Relaxed structures from a DFT study of MeOH adsorbed on bare Nb(110)

They can include metastable forms and reference structures, such as a clean host or a free molecule. Learned potentials proposed many of the starting structures, and made any amorphous part.

A slab (CH4Nb64O), relaxed in r2SCAN+rVV10 with the first 32 atoms held:
70
Lattice="11.4108 0 0 -3.8036 10.7582 0 0 0 24" pbc="T T F"
Nb 0.951 1.345 5
Nb 3.804 1.345 5
Nb 6.656 1.345 5
Nb 9.509 1.345 5
Nb 0 4.034 5
Nb 2.853 4.034 5
Nb 5.705 4.034 5
Nb 8.558 4.034 5
Nb -0.951 6.724 5
Nb 1.902 6.724 5
Nb 4.755 6.724 5
Nb 7.607 6.724 5
Nb -1.902 9.413 5
Nb 0.951 9.413 5
Nb 3.804 9.413 5
Nb 6.656 9.413 5
Nb 0 0 7.329
Nb 2.853 0 7.329
Nb 5.705 0 7.329
Nb 8.558 0 7.329
Nb -0.951 2.689 7.329
Nb 1.902 2.689 7.329
Nb 4.755 2.689 7.329
Nb 7.607 2.689 7.329
Nb -1.902 5.379 7.329
Nb 0.951 5.379 7.329
Nb 3.804 5.379 7.329
Nb 6.656 5.379 7.329
Nb -2.853 8.069 7.329
Nb 0 8.069 7.329
Nb 2.853 8.069 7.329
Nb 5.705 8.069 7.329
Nb 0.947 1.344 9.648
Nb -0.003 4.039 9.649
Nb 8.565 4.03 9.649
Nb 3.817 1.341 9.666
Nb 6.654 1.348 9.668
Nb 9.51 1.335 9.656
Nb 2.847 4.042 9.686
Nb 5.707 4.028 9.689
Nb -0.949 6.735 9.656
Nb 1.902 6.726 9.665
Nb 4.74 6.725 9.673
Nb 7.614 6.724 9.65
Nb -1.897 9.414 9.656
Nb 0.953 9.415 9.662
Nb 3.804 9.414 9.663
Nb 6.652 9.412 9.657
Nb 1.82 2.701 11.844
Nb 6.753 5.372 11.843
Nb 0.002 0.002 11.897
Nb 5.692 0.023 11.904
Nb -0.94 2.675 11.894
Nb 7.621 2.684 11.902
Nb -1.898 5.396 11.894
Nb 0.929 5.402 11.901
Nb -2.848 8.071 11.9
Nb -0.03 8.1 11.904
Nb 2.866 8.056 11.902
Nb 5.686 8.069 11.889
Nb 4.786 10.737 11.901
Nb -0.921 10.756 11.892
Nb 4.79 2.666 11.97
Nb 3.755 5.408 11.975
O 4.362 4.052 13.895
H 5.288 4.226 14.152
H 2.542 3.605 14.726
C 3.555 3.782 15.084
H 3.946 2.897 15.583
H 3.578 4.658 15.73

A slab (CH4Nb64O), relaxed in r2SCAN+rVV10 with the first 32 atoms held:
70
Lattice="11.4108 0 0 -3.8036 10.7582 0 0 0 24" pbc="T T F"
Nb 0.951 1.345 5
Nb 3.804 1.345 5
Nb 6.656 1.345 5
Nb 9.509 1.345 5
Nb 0 4.034 5
Nb 2.853 4.034 5
Nb 5.705 4.034 5
Nb 8.558 4.034 5
Nb -0.951 6.724 5
Nb 1.902 6.724 5
Nb 4.755 6.724 5
Nb 7.607 6.724 5
Nb -1.902 9.413 5
Nb 0.951 9.413 5
Nb 3.804 9.413 5
Nb 6.656 9.413 5
Nb 0 0 7.329
Nb 2.853 0 7.329
Nb 5.705 0 7.329
Nb 8.558 0 7.329
Nb -0.951 2.689 7.329
Nb 1.902 2.689 7.329
Nb 4.755 2.689 7.329
Nb 7.607 2.689 7.329
Nb -1.902 5.379 7.329
Nb 0.951 5.379 7.329
Nb 3.804 5.379 7.329
Nb 6.656 5.379 7.329
Nb -2.853 8.069 7.329
Nb 0 8.069 7.329
Nb 2.853 8.069 7.329
Nb 5.705 8.069 7.329
Nb 0.952 1.347 9.655
Nb 3.808 1.344 9.655
Nb 9.508 1.345 9.66
Nb 6.654 1.35 9.664
Nb -0.004 4.038 9.652
Nb 2.857 4.039 9.677
Nb 5.697 4.041 9.674
Nb 8.552 4.034 9.665
Nb -0.946 6.724 9.662
Nb 1.912 6.717 9.672
Nb 4.754 6.718 9.672
Nb 7.609 6.721 9.654
Nb -1.901 9.413 9.66
Nb 0.954 9.407 9.663
Nb 3.799 9.414 9.653
Nb 6.655 9.41 9.655
Nb 2.852 0 11.896
Nb -0.95 2.691 11.899
Nb 1.906 2.696 11.857
Nb 4.76 2.681 11.882
Nb 7.639 2.666 11.909
Nb -1.898 5.379 11.899
Nb 0.93 5.387 11.875
Nb 6.666 5.376 11.882
Nb -0.026 8.086 11.911
Nb 2.837 8.083 11.879
Nb 5.697 8.054 11.86
Nb 8.557 8.068 11.895
Nb 1.905 10.756 11.899
Nb 4.751 10.757 11.896
Nb 7.607 10.755 11.89
Nb 3.811 5.383 12.099
O 3.662 5.304 14.353
H 2.979 4.652 14.566
H 4.538 6.987 15.094
C 3.684 6.36 15.34
H 2.767 6.949 15.282
H 3.807 5.924 16.331

A slab (CH4Nb64O), relaxed in r2SCAN+rVV10 with the first 32 atoms held:
70
Lattice="11.4108 0 0 -3.8036 10.7582 0 0 0 24" pbc="T T F"
Nb 0.951 1.345 5
Nb 3.804 1.345 5
Nb 6.656 1.345 5
Nb 9.509 1.345 5
Nb 0 4.034 5
Nb 2.853 4.034 5
Nb 5.705 4.034 5
Nb 8.558 4.034 5
Nb -0.951 6.724 5
Nb 1.902 6.724 5
Nb 4.755 6.724 5
Nb 7.607 6.724 5
Nb -1.902 9.413 5
Nb 0.951 9.413 5
Nb 3.804 9.413 5
Nb 6.656 9.413 5
Nb 0 0 7.329
Nb 2.853 0 7.329
Nb 5.705 0 7.329
Nb 8.558 0 7.329
Nb -0.951 2.689 7.329
Nb 1.902 2.689 7.329
Nb 4.755 2.689 7.329
Nb 7.607 2.689 7.329
Nb -1.902 5.379 7.329
Nb 0.951 5.379 7.329
Nb 3.804 5.379 7.329
Nb 6.656 5.379 7.329
Nb -2.853 8.069 7.329
Nb 0 8.069 7.329
Nb 2.853 8.069 7.329
Nb 5.705 8.069 7.329
Nb -0.003 4.034 9.648
Nb -0.953 6.728 9.649
Nb 7.615 6.72 9.648
Nb 0.956 1.346 9.656
Nb 3.805 1.346 9.662
Nb 6.656 1.346 9.664
Nb 9.505 1.344 9.658
Nb 2.865 4.031 9.665
Nb 5.703 4.038 9.667
Nb 8.559 4.025 9.657
Nb 1.897 6.732 9.687
Nb 4.756 6.717 9.688
Nb -1.899 9.425 9.655
Nb 0.951 9.415 9.666
Nb 3.789 9.415 9.674
Nb 6.664 9.414 9.65
Nb 0.87 5.391 11.845
Nb 5.803 8.063 11.84
Nb 0.005 0.004 11.901
Nb 2.823 0.032 11.903
Nb 8.539 0.002 11.891
Nb -0.949 2.692 11.898
Nb 1.931 2.689 11.892
Nb 4.741 2.713 11.904
Nb 7.639 2.668 11.902
Nb -1.89 5.365 11.894
Nb 6.67 5.374 11.901
Nb -2.849 8.086 11.893
Nb -0.02 8.092 11.902
Nb 1.915 10.745 11.901
Nb 3.838 5.356 11.968
Nb 2.803 8.098 11.976
O 3.422 6.747 13.893
H 4.352 6.915 14.14
H 1.609 6.307 14.741
C 2.624 6.489 15.09
H 3.02 5.609 15.595
H 2.651 7.371 15.727

A slab (CH4Nb64O), relaxed in r2SCAN+rVV10 with the first 32 atoms held:
70
Lattice="11.4108 0 0 -3.8036 10.7582 0 0 0 24" pbc="T T F"
Nb 0.951 1.345 5
Nb 3.804 1.345 5
Nb 6.656 1.345 5
Nb 9.509 1.345 5
Nb 0 4.034 5
Nb 2.853 4.034 5
Nb 5.705 4.034 5
Nb 8.558 4.034 5
Nb -0.951 6.724 5
Nb 1.902 6.724 5
Nb 4.755 6.724 5
Nb 7.607 6.724 5
Nb -1.902 9.413 5
Nb 0.951 9.413 5
Nb 3.804 9.413 5
Nb 6.656 9.413 5
Nb 0 0 7.329
Nb 2.853 0 7.329
Nb 5.705 0 7.329
Nb 8.558 0 7.329
Nb -0.951 2.689 7.329
Nb 1.902 2.689 7.329
Nb 4.755 2.689 7.329
Nb 7.607 2.689 7.329
Nb -1.902 5.379 7.329
Nb 0.951 5.379 7.329
Nb 3.804 5.379 7.329
Nb 6.656 5.379 7.329
Nb -2.853 8.069 7.329
Nb 0 8.069 7.329
Nb 2.853 8.069 7.329
Nb 5.705 8.069 7.329
Nb 0.952 1.347 9.655
Nb 3.808 1.344 9.655
Nb 6.654 1.35 9.664
Nb 9.507 1.345 9.66
Nb -0.004 4.038 9.652
Nb 2.857 4.039 9.678
Nb 5.696 4.041 9.674
Nb 8.552 4.035 9.665
Nb -0.946 6.724 9.662
Nb 1.912 6.717 9.672
Nb 4.754 6.718 9.672
Nb 7.608 6.72 9.654
Nb -1.902 9.413 9.66
Nb 0.954 9.407 9.663
Nb 3.799 9.413 9.653
Nb 6.654 9.41 9.655
Nb 2.852 0 11.896
Nb -0.95 2.691 11.899
Nb 1.905 2.694 11.856
Nb 4.76 2.68 11.882
Nb 7.638 2.666 11.909
Nb -1.898 5.379 11.899
Nb 0.93 5.387 11.875
Nb 6.665 5.375 11.882
Nb -0.027 8.086 11.91
Nb 2.837 8.082 11.88
Nb 5.697 8.054 11.861
Nb 8.556 8.067 11.895
Nb 1.905 10.756 11.899
Nb 4.751 10.756 11.896
Nb 7.607 10.755 11.89
Nb 3.81 5.384 12.098
O 3.657 5.295 14.352
H 2.98 4.634 14.56
H 4.513 6.983 15.104
C 3.666 6.346 15.344
H 2.742 6.925 15.287
H 3.791 5.906 16.333

A slab (CH4Nb64O), relaxed in r2SCAN+rVV10 with the first 32 atoms held:
70
Lattice="11.4108 0 0 -3.8036 10.7582 0 0 0 24" pbc="T T F"
Nb 0.951 1.345 5
Nb 3.804 1.345 5
Nb 6.656 1.345 5
Nb 9.509 1.345 5
Nb 0 4.034 5
Nb 2.853 4.034 5
Nb 5.705 4.034 5
Nb 8.558 4.034 5
Nb -0.951 6.724 5
Nb 1.902 6.724 5
Nb 4.755 6.724 5
Nb 7.607 6.724 5
Nb -1.902 9.413 5
Nb 0.951 9.413 5
Nb 3.804 9.413 5
Nb 6.656 9.413 5
Nb 0 0 7.329
Nb 2.853 0 7.329
Nb 5.705 0 7.329
Nb 8.558 0 7.329
Nb -0.951 2.689 7.329
Nb 1.902 2.689 7.329
Nb 4.755 2.689 7.329
Nb 7.607 2.689 7.329
Nb -1.902 5.379 7.329
Nb 0.951 5.379 7.329
Nb 3.804 5.379 7.329
Nb 6.656 5.379 7.329
Nb -2.853 8.069 7.329
Nb 0 8.069 7.329
Nb 2.853 8.069 7.329
Nb 5.705 8.069 7.329
Nb 0.976 1.334 9.638
Nb 9.558 1.31 9.629
Nb -0.003 4.033 9.647
Nb -0.975 6.736 9.645
Nb 1.854 6.757 9.639
Nb -1.901 9.412 9.641
Nb 0.932 9.432 9.646
Nb 3.803 9.416 9.648
Nb 6.675 9.393 9.638
Nb 6.672 1.321 9.669
Nb 3.82 1.361 9.686
Nb 2.82 4.049 9.696
Nb 5.707 4.034 9.738
Nb 8.585 4.027 9.669
Nb 7.598 6.703 9.685
Nb 4.73 6.75 9.695
Nb 7.791 2.559 11.84
Nb 2.884 0.037 11.892
Nb -0.842 2.625 11.902
Nb 1.84 2.695 11.883
Nb -1.881 5.37 11.907
Nb 0.839 5.439 11.907
Nb 3.573 5.542 11.903
Nb 8.534 8.027 11.892
Nb -0.095 8.135 11.909
Nb 5.68 8.124 11.883
Nb 2.76 8.152 11.907
Nb -3.738 10.712 11.905
Nb 1.917 10.742 11.907
Nb 4.851 10.676 11.902
Nb 4.826 2.746 11.995
Nb 6.63 5.295 11.996
H 6.591 3.414 12.98
O 4.86 4.623 13.277
C 4.887 4.609 14.714
H 5.735 4.005 15.046
H 3.953 4.182 15.083
H 4.995 5.634 15.075

A slab (CH4Nb64O), relaxed in rev-vdW-DF2 with the first 32 atoms held:
70
Lattice="11.4062 0 0 -3.8021 10.7539 0 0 0 23.9904" pbc="T T F"
Nb 0.951 1.345 4.998
Nb 3.803 1.345 4.998
Nb 6.653 1.345 4.998
Nb 9.505 1.345 4.998
Nb 0 4.032 4.998
Nb 2.852 4.032 4.998
Nb 5.703 4.032 4.998
Nb 8.555 4.032 4.998
Nb -0.951 6.721 4.998
Nb 1.901 6.721 4.998
Nb 4.753 6.721 4.998
Nb 7.604 6.721 4.998
Nb -1.901 9.409 4.998
Nb 0.951 9.409 4.998
Nb 3.803 9.409 4.998
Nb 6.653 9.409 4.998
Nb 0 0 7.326
Nb 2.852 0 7.326
Nb 5.703 0 7.326
Nb 8.555 0 7.326
Nb -0.951 2.688 7.326
Nb 1.901 2.688 7.326
Nb 4.753 2.688 7.326
Nb 7.604 2.688 7.326
Nb -1.901 5.377 7.326
Nb 0.951 5.377 7.326
Nb 3.803 5.377 7.326
Nb 6.653 5.377 7.326
Nb -2.852 8.066 7.326
Nb 0 8.066 7.326
Nb 2.852 8.066 7.326
Nb 5.703 8.066 7.326
Nb 0.947 1.344 9.655
Nb 3.814 1.34 9.668
Nb 6.649 1.349 9.672
Nb 9.503 1.337 9.664
Nb -0.001 4.036 9.656
Nb 2.849 4.039 9.686
Nb 5.702 4.028 9.688
Nb 8.56 4.029 9.655
Nb -0.946 6.73 9.662
Nb 1.903 6.722 9.67
Nb 4.738 6.722 9.678
Nb 7.612 6.721 9.656
Nb -1.896 9.41 9.663
Nb 0.953 9.411 9.668
Nb 3.802 9.411 9.671
Nb 6.649 9.409 9.665
Nb 0 0.002 11.902
Nb 2.875 0.003 11.899
Nb 5.691 0.025 11.909
Nb -0.945 2.678 11.901
Nb 1.836 2.696 11.856
Nb 7.611 2.693 11.911
Nb -1.893 5.39 11.899
Nb 0.94 5.389 11.909
Nb 6.736 5.378 11.853
Nb -2.845 8.068 11.905
Nb -0.022 8.091 11.908
Nb 2.863 8.05 11.907
Nb 5.688 8.063 11.898
Nb 4.777 10.737 11.907
Nb 4.779 2.671 11.972
Nb 3.756 5.399 11.981
O 4.387 4.056 13.919
H 5.333 4.233 14.152
H 2.571 3.608 14.781
C 3.596 3.793 15.128
H 3.999 2.907 15.633
H 3.625 4.68 15.773

A slab (CH4Nb64O), relaxed in vdW-DF2 with the first 32 atoms held:
70
Lattice="11.7131 0 0 -3.9044 11.0433 0 0 0 24.636" pbc="T T F"
Nb 0.976 1.381 5.133
Nb 3.905 1.381 5.133
Nb 6.832 1.381 5.133
Nb 9.761 1.381 5.133
Nb 0 4.141 5.133
Nb 2.929 4.141 5.133
Nb 5.856 4.141 5.133
Nb 8.785 4.141 5.133
Nb -0.976 6.902 5.133
Nb 1.952 6.902 5.133
Nb 4.881 6.902 5.133
Nb 7.809 6.902 5.133
Nb -1.952 9.662 5.133
Nb 0.976 9.662 5.133
Nb 3.905 9.662 5.133
Nb 6.832 9.662 5.133
Nb 0 0 7.523
Nb 2.929 0 7.523
Nb 5.856 0 7.523
Nb 8.785 0 7.523
Nb -0.976 2.76 7.523
Nb 1.952 2.76 7.523
Nb 4.881 2.76 7.523
Nb 7.809 2.76 7.523
Nb -1.952 5.521 7.523
Nb 0.976 5.521 7.523
Nb 3.905 5.521 7.523
Nb 6.832 5.521 7.523
Nb -2.929 8.283 7.523
Nb 0 8.283 7.523
Nb 2.929 8.283 7.523
Nb 5.856 8.283 7.523
Nb 0.971 1.38 9.909
Nb 3.917 1.377 9.925
Nb 6.828 1.385 9.926
Nb 9.759 1.373 9.918
Nb 0 4.144 9.911
Nb 2.926 4.149 9.944
Nb 5.856 4.134 9.947
Nb 8.789 4.138 9.91
Nb -0.972 6.911 9.916
Nb 1.954 6.903 9.924
Nb 4.865 6.903 9.935
Nb 7.818 6.902 9.911
Nb -1.948 9.663 9.918
Nb 0.977 9.666 9.922
Nb 3.905 9.663 9.924
Nb 6.829 9.662 9.919
Nb 2.952 0.001 12.207
Nb 5.842 0.03 12.215
Nb 11.709 0.004 12.21
Nb -0.971 2.749 12.208
Nb 1.879 2.766 12.16
Nb 7.815 2.762 12.216
Nb -1.944 5.536 12.207
Nb 0.969 5.535 12.216
Nb 6.926 5.525 12.158
Nb -2.919 8.283 12.213
Nb -0.027 8.311 12.213
Nb 2.942 8.262 12.214
Nb 5.84 8.284 12.206
Nb 4.91 11.024 12.212
Nb 4.92 2.725 12.28
Nb 3.845 5.56 12.286
O 4.521 4.177 14.312
H 5.453 4.38 14.552
H 2.723 3.705 15.229
C 3.733 3.93 15.56
H 4.169 3.083 16.085
H 3.748 4.835 16.165

A slab (CH4Nb64O), relaxed in RPBE with the first 32 atoms held:
70
Lattice="11.5317 0 0 -3.8439 10.8722 0 0 0 24.2544" pbc="T T F"
Nb 0.961 1.359 5.053
Nb 3.844 1.359 5.053
Nb 6.727 1.359 5.053
Nb 9.61 1.359 5.053
Nb 0 4.077 5.053
Nb 2.883 4.077 5.053
Nb 5.766 4.077 5.053
Nb 8.649 4.077 5.053
Nb -0.961 6.795 5.053
Nb 1.922 6.795 5.053
Nb 4.805 6.795 5.053
Nb 7.688 6.795 5.053
Nb -1.922 9.513 5.053
Nb 0.961 9.513 5.053
Nb 3.844 9.513 5.053
Nb 6.727 9.513 5.053
Nb 0 0 7.407
Nb 2.883 0 7.407
Nb 5.766 0 7.407
Nb 8.649 0 7.407
Nb -0.961 2.717 7.407
Nb 1.922 2.717 7.407
Nb 4.805 2.717 7.407
Nb 7.688 2.717 7.407
Nb -1.922 5.436 7.407
Nb 0.961 5.436 7.407
Nb 3.844 5.436 7.407
Nb 6.727 5.436 7.407
Nb -2.883 8.155 7.407
Nb 0 8.155 7.407
Nb 2.883 8.155 7.407
Nb 5.766 8.155 7.407
Nb 0.956 1.359 9.754
Nb 3.854 1.358 9.772
Nb 6.72 1.365 9.773
Nb 9.608 1.351 9.764
Nb 0 4.079 9.756
Nb 2.88 4.084 9.79
Nb 5.766 4.07 9.791
Nb 8.653 4.074 9.755
Nb -0.957 6.804 9.762
Nb 1.926 6.793 9.772
Nb 4.792 6.794 9.781
Nb 7.697 6.795 9.755
Nb -1.916 9.513 9.763
Nb 0.962 9.515 9.77
Nb 3.843 9.513 9.772
Nb 6.722 9.513 9.765
Nb 5.745 0.035 12.017
Nb 11.526 0.006 12.013
Nb -0.954 2.706 12.013
Nb 1.848 2.727 11.967
Nb 7.696 2.72 12.019
Nb -1.919 5.449 12.013
Nb 0.949 5.448 12.019
Nb 6.815 5.434 11.961
Nb 2.903 8.126 12.015
Nb -2.872 8.152 12.016
Nb -0.026 8.181 12.018
Nb 5.75 8.157 12.009
Nb -0.938 10.87 12.009
Nb 4.832 10.853 12.017
Nb 4.837 2.698 12.093
Nb 3.798 5.457 12.099
O 4.471 4.09 14.173
H 5.419 4.265 14.366
H 2.699 3.666 15.142
C 3.74 3.852 15.428
H 4.159 2.974 15.935
H 3.804 4.745 16.062

A slab (CH4Nb64O), relaxed in rev-vdW-DF2 with the first 32 atoms held:
70
Lattice="11.4062 0 0 -3.8021 10.7539 0 0 0 23.9904" pbc="T T F"
Nb 0.951 1.345 4.998
Nb 3.803 1.345 4.998
Nb 6.653 1.345 4.998
Nb 9.505 1.345 4.998
Nb 0 4.032 4.998
Nb 2.852 4.032 4.998
Nb 5.703 4.032 4.998
Nb 8.555 4.032 4.998
Nb -0.951 6.721 4.998
Nb 1.901 6.721 4.998
Nb 4.753 6.721 4.998
Nb 7.604 6.721 4.998
Nb -1.901 9.409 4.998
Nb 0.951 9.409 4.998
Nb 3.803 9.409 4.998
Nb 6.653 9.409 4.998
Nb 0 0 7.326
Nb 2.852 0 7.326
Nb 5.703 0 7.326
Nb 8.555 0 7.326
Nb -0.951 2.688 7.326
Nb 1.901 2.688 7.326
Nb 4.753 2.688 7.326
Nb 7.604 2.688 7.326
Nb -1.901 5.377 7.326
Nb 0.951 5.377 7.326
Nb 3.803 5.377 7.326
Nb 6.653 5.377 7.326
Nb -2.852 8.066 7.326
Nb 0 8.066 7.326
Nb 2.852 8.066 7.326
Nb 5.703 8.066 7.326
Nb 3.811 1.343 9.649
Nb -0.954 6.723 9.646
Nb 0.973 1.333 9.651
Nb 6.661 1.341 9.671
Nb 9.527 1.329 9.669
Nb -0.003 4.036 9.677
Nb 2.836 4.047 9.679
Nb 5.699 4.038 9.711
Nb 8.563 4.026 9.695
Nb 1.876 6.739 9.655
Nb 4.724 6.738 9.677
Nb 7.601 6.72 9.66
Nb -1.89 9.398 9.651
Nb 0.949 9.414 9.651
Nb 3.797 9.416 9.659
Nb 6.663 9.395 9.656
Nb 2.894 0.006 11.888
Nb 5.719 0.019 11.904
Nb -0.872 2.635 11.904
Nb 7.736 2.622 11.916
Nb 1.916 2.683 11.871
Nb 0.905 5.419 11.913
Nb 9.498 5.359 11.949
Nb 3.689 5.455 11.939
Nb 8.542 8.031 11.892
Nb -0.036 8.074 11.902
Nb 2.791 8.108 11.916
Nb 5.67 8.089 11.891
Nb -3.752 10.707 11.891
Nb 4.791 10.72 11.902
Nb 4.759 2.702 11.962
Nb 6.618 5.38 11.965
H 8.036 4.37 12.999
O 5.121 4.417 13.279
C 5.155 4.403 14.727
H 4.251 3.898 15.099
H 6.055 3.864 15.058
H 5.18 5.44 15.093

A slab (CH4Nb64O), relaxed in vdW-DF2 with the first 32 atoms held:
70
Lattice="11.7131 0 0 -3.9044 11.0433 0 0 0 24.636" pbc="T T F"
Nb 0.976 1.381 5.133
Nb 3.905 1.381 5.133
Nb 6.832 1.381 5.133
Nb 9.761 1.381 5.133
Nb 0 4.141 5.133
Nb 2.929 4.141 5.133
Nb 5.856 4.141 5.133
Nb 8.785 4.141 5.133
Nb -0.976 6.902 5.133
Nb 1.952 6.902 5.133
Nb 4.881 6.902 5.133
Nb 7.809 6.902 5.133
Nb -1.952 9.662 5.133
Nb 0.976 9.662 5.133
Nb 3.905 9.662 5.133
Nb 6.832 9.662 5.133
Nb 0 0 7.523
Nb 2.929 0 7.523
Nb 5.856 0 7.523
Nb 8.785 0 7.523
Nb -0.976 2.76 7.523
Nb 1.952 2.76 7.523
Nb 4.881 2.76 7.523
Nb 7.809 2.76 7.523
Nb -1.952 5.521 7.523
Nb 0.976 5.521 7.523
Nb 3.905 5.521 7.523
Nb 6.832 5.521 7.523
Nb -2.929 8.283 7.523
Nb 0 8.283 7.523
Nb 2.929 8.283 7.523
Nb 5.856 8.283 7.523
Nb 0.999 1.368 9.905
Nb 3.914 1.379 9.905
Nb 6.841 1.378 9.927
Nb 9.783 1.364 9.924
Nb -0.004 4.146 9.932
Nb 8.792 4.135 9.948
Nb 2.913 4.157 9.936
Nb -0.981 6.904 9.903
Nb 1.927 6.92 9.911
Nb 4.851 6.919 9.933
Nb 7.805 6.9 9.915
Nb 6.842 9.648 9.911
Nb -1.94 9.65 9.907
Nb 0.974 9.668 9.908
Nb 3.899 9.67 9.915
Nb 5.852 4.147 9.967
Nb 2.977 0.01 12.194
Nb 5.875 0.033 12.21
Nb -0.893 2.702 12.209
Nb 7.952 2.693 12.222
Nb 1.967 2.755 12.174
Nb 0.928 5.564 12.22
Nb 3.779 5.615 12.247
Nb 8.772 8.242 12.197
Nb -0.041 8.287 12.207
Nb 2.866 8.323 12.223
Nb 5.823 8.302 12.194
Nb -3.854 10.994 12.197
Nb 4.922 11.012 12.211
Nb 4.885 2.771 12.272
Nb 6.796 5.529 12.274
Nb 9.735 5.5 12.262
H 8.233 4.493 13.308
O 5.247 4.539 13.615
C 5.279 4.525 15.087
H 6.156 3.964 15.413
H 5.335 5.553 15.447
H 4.367 4.05 15.453

A slab (CH4Nb64O), relaxed in RPBE with the first 32 atoms held:
70
Lattice="11.5317 0 0 -3.8439 10.8722 0 0 0 24.2544" pbc="T T F"
Nb 0.961 1.359 5.053
Nb 3.844 1.359 5.053
Nb 6.727 1.359 5.053
Nb 9.61 1.359 5.053
Nb 0 4.077 5.053
Nb 2.883 4.077 5.053
Nb 5.766 4.077 5.053
Nb 8.649 4.077 5.053
Nb -0.961 6.795 5.053
Nb 1.922 6.795 5.053
Nb 4.805 6.795 5.053
Nb 7.688 6.795 5.053
Nb -1.922 9.513 5.053
Nb 0.961 9.513 5.053
Nb 3.844 9.513 5.053
Nb 6.727 9.513 5.053
Nb 0 0 7.407
Nb 2.883 0 7.407
Nb 5.766 0 7.407
Nb 8.649 0 7.407
Nb -0.961 2.717 7.407
Nb 1.922 2.717 7.407
Nb 4.805 2.717 7.407
Nb 7.688 2.717 7.407
Nb -1.922 5.436 7.407
Nb 0.961 5.436 7.407
Nb 3.844 5.436 7.407
Nb 6.727 5.436 7.407
Nb -2.883 8.155 7.407
Nb 0 8.155 7.407
Nb 2.883 8.155 7.407
Nb 5.766 8.155 7.407
Nb 9.653 1.328 9.738
Nb 0.983 1.352 9.747
Nb 1.884 6.822 9.75
Nb 6.741 9.495 9.747
Nb 6.739 1.34 9.769
Nb 3.861 1.376 9.789
Nb -0.002 4.077 9.755
Nb 2.855 4.091 9.795
Nb 5.767 4.076 9.843
Nb 8.67 4.072 9.769
Nb -0.983 6.805 9.755
Nb 4.783 6.817 9.795
Nb 7.677 6.773 9.789
Nb -1.92 9.511 9.751
Nb 0.945 9.531 9.756
Nb 3.843 9.515 9.756
Nb 2.919 0.039 12.007
Nb 5.776 0.003 12.019
Nb 7.848 2.605 11.961
Nb -0.868 2.66 12.016
Nb 1.865 2.731 11.994
Nb 9.611 5.425 12.019
Nb 0.874 5.488 12.019
Nb 3.644 5.577 12.038
Nb 8.624 8.107 12.007
Nb -0.082 8.212 12.019
Nb 2.805 8.218 12.019
Nb 5.735 8.203 11.994
Nb -3.791 10.835 12.015
Nb 4.89 10.803 12.016
Nb 4.88 2.762 12.123
Nb 6.711 5.351 12.123
H 6.638 3.462 13.116
O 4.893 4.693 13.496
C 4.884 4.694 14.944
H 5.733 4.098 15.312
H 3.941 4.257 15.303
H 4.973 5.728 15.308
